DFT results

RPBE//rev-vdW-DF2 predicts that the reaction Ti(CH3NCH2)(N(CH3)2)2(Cp)* → Ti(N(CH3)2)2(Cp)* + CH3NCH2* on Si-terminated C49-TiSi2(021) (axes a < c < b) (remark: this method puts whole depositions too far uphill) has a reaction energy (each species adsorbed separately) of -0.28 eV.
rev-vdW-DF2//r2SCAN+rVV10 predicts that the reaction SiHCl* → SiCl* + H* (decomposition of an adsorbed fragment; the group's H moves to a surface Si atom that is bonded to its site) bridging neighbouring atoms of two dimers in one row (Si and Si) on otherwise clean Si(001)-(2×1) surface (2.36 nm² supercell) (remark: not checked against measurements) has a reaction energy (to the product, at the best site found) of -0.59 eV.
r2SCAN+rVV10//rev-vdW-DF2 predicts that the reaction Rh(MeCp)(chd)* + O* → Rh(cyclo[C(CH2)CHCHCHCH])(chd)* + OH* on Rh(211) (chd: 1,3-cyclohexadiene) (remark: this method puts whole depositions too far uphill; a bond is so stretched that an adsorbate may be little more than its pieces; the slab's lower magnetic state isn't used) has a reaction energy (each species adsorbed separately) of -1.92 eV.
RPBE//rev-vdW-DF2 predicts that dissociation of adsorbed SiH2F2 into SiHF2* and H* on Si-terminated Mo3Si(110) (remark: not checked against measurements) has a reaction energy (each species adsorbed separately) of 0.39 eV.
rev-vdW-DF2//r2SCAN+rVV10 predicts that the reaction SiMe3Cl → SiMe3* + Cl* (SiMe3Cl = chlorotrimethylsilane) on bare Mo(110) surface (surface cell area 1.12 nm²) (remark: not checked against measurements) has a reaction energy (from the separated reactants to the adsorbed products, with the surface annealed) of -2.35 eV.
optB88-vdW//rev-vdW-DF2 predicts that Ru(PF2)(ads) → Ru(ads) + PF2(ads) on Ru(0001) (remark: this method puts whole depositions too far uphill) has a reaction energy (each species adsorbed separately) of -0.13 eV.
rev-vdW-DF2 predicts that the decomposition of surface-bound CHNH2 to surface-bound CHNH and hydrogen adatom on Ir(111) (remark: not checked against measurements) has a reaction energy (each species adsorbed separately) of 0.12 eV.
r2SCAN+rVV10 gives the reaction Ru(dmbd)(CO)3 → Ru(dmbd)(CO)2* + CO (Ru(dmbd)(CO)3 = tricarbonyl(2,3-dimethylbutadiene)ruthenium) on OH-terminated amorphous Al2O3 (7.2 OH nm⁻²) (surface cell area 1.11 nm²) (remark: not checked against measurements; one patch of a glass that a learned potential made; the slab has a lower form) a reaction energy (from the separated reactants to the adsorbed products) of 0.06 eV, a reaction energy (from the separated reactants to the separated products) of 0.26 eV and a desorption energy of the gaseous product of 0.19 eV.
optB88-vdW//r2SCAN+rVV10 gives the reaction PCl3 → PCl2* + Cl* (opening one of the surface's Si-Ge bonds) on Si0.5Ge0.5(100)-(2×1), with one H on each dimer atom (1.22 nm² cell) (remark: not checked against measurements; one random arrangement of the alloy) a reaction energy (from the separated reactants to the adsorbed products, with the surface annealed) of -1.05 eV.
optB88-vdW//r2SCAN+rVV10 gives the reaction Hf(OtBu)4 → Hf(OtBu)3* + OtBu* (Hf(OtBu)4 = tetrakis(tert-butoxo)hafnium) on native oxide of molybdenum, modeled as amorphous MoO3 with 4.1 OH per nm² (surface cell area 1.46 nm²) (remark: not checked against measurements; one patch of a glass that a learned potential made) a reaction energy (from the separated reactants to the adsorbed products) of -2.20 eV.
optB88-vdW//rev-vdW-DF2 predicts that the decomposition of surface-bound WOCl4 to surface-bound WOCl3 and chlorine adatom on W(110) (remark: this method puts whole depositions too far uphill) has a reaction energy (each species adsorbed separately) of -1.22 eV.
rev-vdW-DF2//r2SCAN+rVV10 gives the reaction [C2H5O]* + HfCl4 → Cl* + [C2H5O]HfCl3 at a full inhibitor layer of ethanol (bound by EtOH + OH* → C2H5O* + H2O; 5.6 per nm²) on Cu2O(100) with 5.6 bridging OH per nm² (a model of copper's native oxide) (1.43 nm² cell) (remark: not checked against measurements; other bonds change too; the separated products may be too high) a reaction energy (from the separated reactants to the separated products) of -0.54 eV.
HSE06-D3(BJ)//r2SCAN+rVV10 predicts that the reaction N-H* + MoO2(acac)2 → N-MoO2(acac)* + Hacac (MoO2(acac)2 = bis(acetylacetonato)dioxomolybdenum) on NH2/NH-terminated amorphous Si3N4 (4.3 NH2/nm², 4.3 NH/nm²) (surface cell area 2.33 nm²) (remark: not checked against measurements; its edge-sharing tetrahedra may be unusually reactive; one patch of a glass that a learned potential made; the slab has a lower form) has a reaction energy (from the separated reactants to the adsorbed products) of -1.06 eV, a reaction energy (from the separated reactants to the separated products) of -0.38 eV and a desorption energy of the gaseous product of 0.69 eV.
optB88-vdW//rev-vdW-DF2 gives the reaction SiFN(CH3)2* → N(CH3)2* + SiF* on Ni-terminated δ-Ni2Si(100) (axes b < a < c) (remark: not checked against measurements) a reaction energy (each species adsorbed separately) of 0.45 eV.
HSE06-D3(BJ)//r2SCAN+rVV10 gives the reaction O-H* + Ru(tmm)(CO)3 → O-Ru(CO)3(tmm·H)* (Ru(tmm)(CO)3 = tricarbonyl(trimethylenemethane)ruthenium) at a full inhibitor layer of butanoic acid (bound by nPrCOOH + OH* → C4H7O2* + H2O; 3.4 per nm²) on OH-terminated amorphous SiO2 (4.1 OH nm⁻²) (surface cell area 1.45 nm²) (remark: not checked against measurements; one patch of a glass that a learned potential made; the slab has a lower form) a reaction energy (from the separated reactants to the adsorbed products) of 1.01 eV.
rev-vdW-DF2 gives C2H6(ads) → C2H5(ads) + H(ads) on Si-terminated tetragonal MoSi2(112) (remark: not checked against measurements) a reaction energy (each species adsorbed separately) of -0.78 eV.
rev-vdW-DF2//r2SCAN+rVV10 gives the reaction O-H* + Mo(NMe2)4 → O-Mo(NMe2)3* + HNMe2 (Mo(NMe2)4 = tetrakis(dimethylamido)molybdenum) on TiN(111) capped by 1 ML O in the next-layer N positions, with one in three O bearing H (surface cell area 0.93 nm²) (remark: not checked against measurements) a reaction energy (from the separated reactants to the separated products) of -1.59 eV.
rev-vdW-DF2 predicts that the reaction CH3CHCH* → CH2CHCH* + H* on Si-terminated CoSi2(111) (remark: not checked against measurements) has a reaction energy (each species adsorbed separately) of 0.20 eV.
RPBE//r2SCAN+rVV10 gives the etch step *ReF5 + *F → ReF6(g) (the Re is an adatom, and takes F from the terrace) on Re(0001) with 3.8 F per nm² on its terrace (1.05 nm² cell) (remark: not checked against measurements; the product is barely a minimum) a reaction energy (to the adsorbed products, before desorption) of 1.10 eV.
rev-vdW-DF2 predicts that the elementary step *BO → *B + *O on the Al-terminated (100) surface of RuAl (remark: not checked against measurements) has a reaction energy (each species adsorbed separately) of 1.46 eV.
rev-vdW-DF2 predicts that the decomposition TiHF3* → TiF3* + H* over Al-terminated γ-TiAl(110) (remark: this method puts whole depositions too far uphill) has a reaction energy (each species adsorbed separately) of 0.08 eV.
r2SCAN+rVV10 predicts that the etch step *Cu + *I → CuI(g) (the Cu is an adatom, and takes I from the terrace) on Cu(100) with a terrace I coverage of 1.0 nm⁻² (1.01 nm² supercell) (remark: not checked against measurements) has a reaction energy (to the separated products) of 3.65 eV, a reaction energy (to the adsorbed products, before desorption) of 0.08 eV and a desorption energy of the gaseous product of 3.57 eV.
rev-vdW-DF2//r2SCAN+rVV10 predicts that the reaction MoO2Cl2 → MoO2Cl* + Cl* at a full inhibitor layer of trimethoxy(propyl)silane (bound by Si(nPr)(OMe)3 → SiC6H15O3* + ½ H2; 1.8 per nm²) on bare Pt(111) surface (surface cell area 1.67 nm²) (remark: not checked against measurements) has a reaction energy (from the separated reactants to the adsorbed products) of -0.92 eV.
rev-vdW-DF2 on r2SCAN+rVV10 geometries gives the reaction Si-CH3 + HF → Si-F + CH4 of one molecule with one Si-CH3 bond in amorphous organosilicate dielectric (SiCOH) containing one -CH3 group per silicon atom (simulated as Si22C22O33H66) (averaged over 3 representative bonds) (remark: the same calculation in r2SCAN+rVV10 missed its lab check on reaction energies; the glass is a bond-switching model) a reaction energy (from the free gas and the empty glass, with the by-product removed to the gas, negative if favourable) of -1.46 eV.